Computed values

| Formula | Space group | System | Method | Remark | Result |
|---|---|---|---|---|---|
| Ta2WMoSe8 | P3m1 | S substituting for Se (site 1 of 8), 1 in 24 | r²SCAN+D3(BJ) | - | density of states within about 0.4 eV of the Fermi energy 0.339 states/eV per atom |
| AlCo$_3$Sc$_2$ | R$\bar{3}$m | neutral B$_{\mathrm{i}}$, 24-atom simulation cell, with respect to the elemental phases | OFR2 | doubtful: it includes the strain energy of another functional's geometry | defect formation energy 0.04 eV |
| V2HfMoO8 | Cmm2 | (010) surface, 10.0 Å film | HISS | - | magnetic moment per atom 0.28 μB per atom |
| In$_3$PtSn$_2$Y$_3$ | P$\bar{6}$2m | - | HSE12s | - | density of states within about 0.2 eV of the Fermi energy 0.496 states/eV per atom |
| Mo$_4$S$_5$Se$_2$Te | - | 2D sheet | PET-OMat-S (machine-learned potential) | - | alloy formation energy referenced to the corresponding Mo$_2$SeS$_3$ and Mo$_2$Te$_3$Se sheets -5.700 meV per atom |
| GeMg$_2$N$_4$Si(110) surface | Pmn2$_1$ | 8.4-Å-thick slab | PBEsol+D3(BJ) | doubtful: it includes the strain energy of another functional's geometry | surface energy σ 2.15 J/m^2 |
| LaFeF6 | Fm-3m | (001) surface, 12.8 Å film | PBEsol | - | largest atomic spin magnetic moment 4.054 μB |
| Rb4SSe | R-3m | neutral Se-on-S antisite, 24-atom cell | LDA | - | calculated maximum gap around the Fermi energy 1.608 eV; calculated ε(lowest unoccupied) − ε(highest occupied) 1.608 eV |
| MoSi$_4$Ta$_7$ | Imma | distant dopant pair | HSE12s | doubtful: it includes the strain energy of another functional's geometry | E$_{int}$ of the pair (< 0 for attraction) 0.005 eV |
| Ag$_2$LaZn$_2$ | - | (100) surface slab, ~8 Å thick, indexed on the ordered crystal's axes | HSE06 | - | electron work function 3.45 eV |
| Ba3Ag4Sn2 | C2/m | (010) surface, 9.6 Å film | LDA | - | electron work function 3.01 eV |
| Cu$_2$MgO$_8$P$_2$ | P1 | neutral Vac$_{\mathrm{Cu}}$ (site 2 of 2), 26-atom supercell | r²SCAN | - | mean radial displacement of the defect's first coordination shell (positive outward) 0.106 angstrom; max. displacement of host atoms 0.326 angstrom |